Task: estimate the PBEsol on r2SCAN+rVV10 geometries result for a freestanding (001)-oriented ZrO₂ thin film 2 cation layers thick, cut from the ferroelectric orthorhombic Pca2_1 phase (polar axis: c, adsorbed H₂O: 2 per face, cell area: 27 Å²) (remark: the same calculation in r2SCAN+rVV10 missed its lab check; includes the effect of the field from its faces' net charge; it may have no barrier to the lower form; rough, as the bare film leaves this phase; only metastable).
Answer: energy change from the bare film (per H2O taken up, negative if favorable) -1.179 eV